Formula; Case; Functional; Remark; Result
amorphous In-Ga-O with In:Ga = 2:1; "O atom (bonded to 3 In and 1 Ga; to 2 In and 1 Ga without the defect; 2.87 Å from the defect) at an O vacancy holding one H (charge -1; as H on metal; the missing O was bonded to 2 In and 1 Ga; nearest metals In at 1.6 Å, Ga at 1.8 Å, In at 2.2 Å, In at 3.5 Å and In at 3.5 Å)"; r2SCAN; "such values missed their lab check; a learned potential made the glass; it may ionize in a larger cell; metals trap two of the electrons, and in HSE06 such forms are almost never as stable as charge +1"; "¹⁷O QCC (C_Q) -4.33 MHz; asymmetry parameter η of the electric field gradient tensor 0.67"
amorphous In-Ga-Zn oxide (In:Ga:Zn = 1:4:1); O atom (bonded to 3 Ga at 1.84 to 1.89 Å), defect-free, quenched sample 6; r2SCAN with semicore states; "such values missed their lab check; a learned potential made the glass"; ¹⁷O QCC (C_Q) 5.85 MHz
amorphous Ga-Zn-O with Ga:Zn = 5:1; "O atom (bonded to 2 Ga and 1 Zn; 1.90 Å from the defect) at interstitial H (charge -1; as a hydroxyl; nearest metals Ga at 2.3 Å, Ga at 2.3 Å, Zn at 3.0 Å, Ga at 3.0 Å and Ga at 3.1 Å)"; HSE06 on r2SCAN geometries; "such values missed their lab check; a learned potential made the glass; the structure isn't a minimum in HSE06; metals trap two of the electrons"; ¹⁷O QCC (C_Q) 6.37 MHz
amorphous 2:3:1 indium-gallium-zinc oxide; O atom (bonded to 1 In, 1 Ga and 1 Zn at 1.82 to 2.08 Å), defect-free, quenched sample 3; LAK on r2SCAN geometries; "such values missed their lab check; a learned potential made the glass"; ¹⁷O QCC (C_Q) 4.16 MHz